| compound | symmetry | case | theory | remark | result |
|---|---|---|---|---|---|
| Mg$_{3}$Al$_{2}$P$_{4}$ | C2/c | at 3 GPa | DD-PBE0 | - | calculated band gap E$_{g}$ 1.80 eV |
| CdAl2C | P63/mmc | - | MACE-MPA-0 (machine-learned potential) | - | K$_{0}$ 88 GPa |
| Au$_{2}$AgCo$_{2}$Zn$_{2}$ | C2/m | - | DFT-r2SCAN | - | near-Fermi-level density of states (DOS, window half-width ≈ 0.2 eV) 0.476 states/eV per atom; spin polarisation in the vicinity of the Fermi level -41.94 %; Hill-averaged shear modulus G$_{H}$ 38.94 GPa; Hill-averaged Young's modulus 106.6 GPa; largest single-site spin moment (m$_{max}$) 1.868 Bohr magnetons; Poisson's ratio (Voigt–Reuss–Hill average) 0.368 |
| FeCu4S5 | I-4 | - | DFT-r2SCAN | doubtful | net spin moment 0.22 μB per atom |